Computed values

When Si_As (site 3 of 3) in a sheet of Ge₂AsP (16.7% Si substitution) is calculated with LDA, the calculated max. energy gap near E_F is 0.941 eV and the calculated energy gap between occupied and unoccupied states is 0.180 eV.